Simulation summary

We ran DFT-PBEsol on a neutral N vacancy in HfZrN2 (P-6m2) (36-atom cell) and found that its average outward relaxation of the first-neighbor shell around the defect is 0.035 angstrom and its max. displacement of host atoms is 0.087 angstrom.

When a (100) film of Fe3C (about 8 Å thick, with Ru for the outermost Fe) is calculated with DFT (r2SCAN), the net magnetization is 1.6 Bohr magnetons per atom.